Simulation summary

| crystal | system | functional | remark | result |
|---|---|---|---|---|
| amorphous In-Zn oxide (In:Zn = 2:1) | In atom (bonded to 5 O at 2.10 to 2.18 Å), defect-free, quenched sample 2 | r²SCAN with semicore states | such values missed their lab check, which had only other elements; a learned potential made the glass | quadrupole coupling C_Q of ¹¹⁵In -118 MHz |
| gas-phase reaction [Ag(Me-amd)]2 → 2 Ag(Me-amd) | Me-amd: N,N'-dimethylacetamidinato | ωB97M(2)//PBE0-D3(BJ) | not checked against measurements | dissociation enthalpy at 298 K 314.1 kJ/mol |